Simulation summary

| Compound | Symmetry | Case | Theory | Remark | Result | expt. |
|---|---|---|---|---|---|---|
| ordered Al0.5In0.5 | P4/mmm, tetragonal | - | DFT-PBE | - | lattice constant a 3.218 Å; lattice constant c 4.271 Å; density 5.323 g/cm³; mean distance to the nearest neighbour 3.121 Å; shortest distance from In to another atom 3.121 Å | - |
| barium hafnium zirconium oxide (Ba4HfZr3O12) | Im-3m, cubic | - | MACE-MPA-0 (machine-learned potential) | - | lowest optical phonon at the zone centre (negative if imaginary) 75.70 cm⁻¹ | - |
| lead strontium tin oxide (PbSrSn2O6) | P4/mmm, tetragonal | - | DFT-PBE | - | energy of formation -1.8 eV per atom | - |
| molybdenum vanadium selenide (Mo3VSe8) | Pmm2, orthorhombic | - | r2SCAN+D3(BJ) | - | density of states within about 0.4 eV of the Fermi level 0.266 states/eV per atom | - |
| NaCl-type terbium nitride | - | uniaxial [111] strain of +1.6% | DFT-PBEsol | - | computed band gap 0.0 eV | - |
| ordered ZrSe0.5Te1.5 | P3m1, trigonal | - | PBE+D3(BJ) | - | bulk modulus 35 GPa | - |
| YScN2 | Imma | - | DFT-PBEsol | - | volume 13 Å³ per atom | - |
| pyrite-type ruthenium disulfide | Pa-3, cubic | under 9 GPa | DFT-r2SCAN | - | lowest optical phonon at the zone centre (negative if imaginary) 186.8 cm⁻¹ | - |
| lithium tantalum niobium oxide (Li2TaNbO6) | R3, rhombohedral | (0001) biaxial strain, ε = -2.4% | DFT-PBE | - | lattice constant a 5.062 Å; lattice constant c 14.15 Å; density 6.089 g/cm³; mean distance to the nearest neighbour 1.918 Å; shortest distance from O to its first shell of neighbours 1.893 Å; longest distance from O to its first shell of neighbours 2.268 Å | - |
| titanium carbide (Ti4C3) | R3m, rhombohedral | uniaxial [0001] strain of +1% | GFN1-xTB (tight binding) | - | volume 11 Å³ per atom | - |
| In2Ga2Se3Te | Cm | +3% biaxial strain in the (100) plane, other dimensions held | HSE06@PBE | doubtful: the step to a band edge, which was taken from another method's bands, may not hold here | computed band gap 0.0 eV | - |
| Hg2PI | R3m | -2.4% uniaxial strain along [11-20] | PBE+D3(BJ) | - | volume 32 Å³ per atom | - |
| α-cristobalite GeO2 | P41212 | - | DFT-PBEsol | - | density 3.899 g/cm³; mean distance to the nearest neighbour 1.753 Å; lattice constant a 4.981 Å; lattice constant c 7.185 Å; mean distance from the Ge site to its 4 nearest neighbours 1.754 Å | a = 4.99, c = 7.06 Å (α-cristobalite type); GeO2 (tetragonal, P42/mnm): density 6.239 g/cm³ (298 K) |
| GeTeO4 | Cmmm, orthorhombic | - | PET-OMat-S (machine-learned potential) | - | volume 12 Å³ per atom | - |
| indium gallium arsenide (InGa2As3) | C2221, orthorhombic | - | DFT-HSE06 | doubtful: it includes the strain energy of another functional's geometry | energy relative to the I-4m2 order -5.661 meV/atom | - |
| magnesium cobalt aluminum oxide (Mg2CoAlO5) | Ima2, orthorhombic | - | PBE+U | - | energy of formation -2.6 eV per atom | - |
| BaZnSbF | P4/nmm | on the lattice of BaZnAsF | HSE03 | - | computed smallest direct gap 0.190 eV | - |
| GeSiCSn | R3m, rhombohedral | - | DFT (LDA) | - | volume 18 Å³ per atom | - |
| gallium scandium oxide (GaSc3O6) | R3, rhombohedral | (0001) biaxial strain, ε = +2% | rev-vdW-DF2 | - | mean electron mass 1.97 electron masses | - |
| α-MnS | Fm-3m | - | DFT-PBE | not the ground state | density of states within about 0.2 eV of the Fermi level 0.526 states/eV per atom; mean Fermi velocity 5.457 10⁵ m/s; spin polarisation near the Fermi level -5.51 %; largest spin moment on one atom 4.077 μB; Drude plasma energy (mean over directions) 5.222 eV; resistivity times mean free path, ρλ (mean over directions) 10.71 10⁻¹⁶ Ω m² | ordered moment 5 μB (α, for Mn, low temperature, neutron diffraction) |
| Ag6SiWO8 | R3, rhombohedral | - | PET-OMat-S (machine-learned potential) | - | volume 16 Å³ per atom | - |
| titanium aluminum nitride (Ti2AlN) | P63/mmc, hexagonal | (0001) biaxial strain, ε = -2% | DFT-r2SCAN | - | density of states within about 0.2 eV of the Fermi level 0.435 states/eV per atom | - |
| Heusler ScCu2In | Fm-3m | - | DFT-PBEsol | - | density of states within about 0.2 eV of the Fermi level 0.355 states/eV per atom; mean Fermi velocity 6.137 10⁵ m/s | - |
| In3PAs2 | P3m1 | P3m1 order with 33% unlike pairs | PBE+D3 | - | energy relative to the P63mc order -0.070 meV/atom | - |